Computed values

Crystal & System & Method & Remark & EA [eV] \\
\hline
WMo4S4Se6 & sheet & HISS & doubtful & 4.11 \\